Simulation summary

When the (31-40)-oriented 180° domain wall in AlN with the wurtzite structure (IDB* wall with one kink per 3.5 unit cells, moving by kink propagation, +4% biaxial strain in the basal plane) is calculated with r2SCAN+rVV10 (remark: not checked against measurements; small changes of the gap are unreliable), the computed bandgap energy (of a single domain, on the supercell's k-mesh) is 4.06 eV, the computed bandgap energy (with the walls, on the supercell's k-mesh) is 3.96 eV, the VBM shift relative to a single domain is 0.07 eV and the ΔEc relative to a single domain is -0.03 eV.

We ran ωB97M-V//ωB97X-D3(BJ) on the gas-phase dissociation SnEt2Cl2⁻ → SnEt2Cl + Cl⁻ (remark: not checked against measurements) and found that its fragmentation energy at 0 K is 1.62 eV.

We ran transition-state theory on ωB97M-V//r2SCAN+rVV10 on tetrakis(tert-butoxo)hafnium adsorbed on a full inhibitor layer of butylphosphonic acid (bound by BuPO3H2 + OH* → PC4H10O3* + H2O; 3.4 per nm²), less one molecule per cell, on OH-terminated amorphous SiO2 (4.1 OH nm⁻²) (1.45 nm² periodic slab, gas held at 10 Pa) (remark: not checked against measurements; one patch of a glass that a learned potential made; the slab has a lower form; with estimated vibrations) and found that its log10(θ) at adsorption-desorption equilibrium for the intact molecule, 250 °C, reactions ignored is -7.3.

When Mn_6 cluster on the clean m-HfO2(-111) surface (lowest-lying isomer found, unreacted with the support) is calculated with r2SCAN+rVV10 (remark: this method missed its lab check; the flat form isn't level), the Eb/n relative to isolated gas-phase atoms (positive = bound) is 2.26 eV, the ΔE of fission into supported clusters of size 4 and 2 is 1.55 eV and the ΔE of fission into supported clusters of size 3 and 3 is 1.93 eV.